monoclinic selenium monosulfide (SeS) in C2 by r²SCAN+rVV10 and r²SCAN → elastic constant (C11) 34.9 GPa, elastic constant (C12) 2.4 GPa, elastic constant (C13) -1.0 GPa, elastic constant (C22) 18.5 GPa, elastic constant (C23) 16.3 GPa, elastic constant (C33) 26.8 GPa
monoclinic tellurium dioxide (TeO2) in C2 by DFT-r2SCAN → elastic constant (C46) 3.5 GPa
hexagonal indium sulfide (In2S3) in P6_1 by r²SCAN+rVV10 and r²SCAN → elastic constant (C11) 46.5 GPa, elastic constant (C12) 23.8 GPa, elastic constant (C13) 18.4 GPa, elastic constant (C33) 43.2 GPa, elastic constant (C44) 17.1 GPa
rhombohedral Zn3ScGaO6 in R3m by DFT-r2SCAN → elastic constant (C11) 258 GPa, elastic constant (C12) 142 GPa, elastic constant (C13) 117 GPa, elastic constant (C33) 276 GPa, elastic constant (C44) 48.8 GPa, elastic constant (C14) -4.0 GPa
Cu2MgIn2S5 in Cm by DFT-r2SCAN → elastic constant (C11) 114 GPa, elastic constant (C12) 39.0 GPa, elastic constant (C13) 55.5 GPa, elastic constant (C22) 117 GPa, elastic constant (C23) 57.3 GPa, elastic constant (C33) 93.8 GPa
orthorhombic NaH2PO4·H2O in Pna2_1 by DFT-r2SCAN → elastic constant (C44) 18.0 GPa, elastic constant (C55) 15.5 GPa, elastic constant (C66) 15.2 GPa
hexagonal InTa7O19 in P-6c2 by DFT-r2SCAN → elastic constant (C11) 301 GPa, elastic constant (C12) 262 GPa, elastic constant (C13) 94.4 GPa, elastic constant (C33) 376 GPa, elastic constant (C44) 51.7 GPa
orthorhombic molybdenum trioxide (MoO3) in Pna2_1 by DFT-r2SCAN → elastic constant (C44) 58.5 GPa, elastic constant (C55) 41.1 GPa, elastic constant (C66) 28.2 GPa
orthorhombic LiVO2(TeO3) in P2_12_12_1 by DFT-r2SCAN → elastic constant (C11) 59.7 GPa, elastic constant (C12) 15.9 GPa, elastic constant (C13) 27.6 GPa, elastic constant (C22) 81.0 GPa, elastic constant (C23) 27.6 GPa, elastic constant (C33) 79.7 GPa
Ca5Zr3F22 in P21212 by DFT-r2SCAN → elastic constant (C11) 169 GPa, elastic constant (C12) 63.9 GPa, elastic constant (C13) 73.3 GPa, elastic constant (C22) 147 GPa, elastic constant (C23) 66.1 GPa, elastic constant (C33) 114 GPa
orthorhombic cesium triborate (CsB3O5) in P2_12_12_1 by DFT-r2SCAN → elastic constant (C11) 39.5 GPa, elastic constant (C12) 6.1 GPa, elastic constant (C13) 31.4 GPa, elastic constant (C22) 101 GPa, elastic constant (C23) 19.7 GPa, elastic constant (C33) 29.1 GPa
orthorhombic PNF2 in Cmc2_1 by r²SCAN+rVV10 and r²SCAN → elastic constant (C44) 13.6 GPa, elastic constant (C55) 2.5 GPa, elastic constant (C66) 2.4 GPa
rhombohedral SrLaPS in R3m by r²SCAN+rVV10 and r²SCAN → elastic constant (C11) 116 GPa, elastic constant (C12) 33.8 GPa, elastic constant (C13) 40.7 GPa, elastic constant (C33) 98.0 GPa, elastic constant (C44) 46.9 GPa, elastic constant (C14) 12.0 GPa
Ta3Sb(PO4)6 in R3 by DFT-r2SCAN → elastic constant (C11) 100 GPa, elastic constant (C12) 38.0 GPa, elastic constant (C13) 40.2 GPa, elastic constant (C33) 70.2 GPa, elastic constant (C44) 47.2 GPa, elastic constant (C14) -16.7 GPa
epsilon-zinc hydroxide by DFT-r2SCAN → elastic constant (C11) 58.7 GPa, elastic constant (C12) 31.9 GPa, elastic constant (C13) 35.0 GPa, elastic constant (C22) 73.5 GPa, elastic constant (C23) 41.6 GPa, elastic constant (C33) 66.4 GPa
AlAs3O9 in Cc by DFT-r2SCAN → elastic constant (C46) 2.7 GPa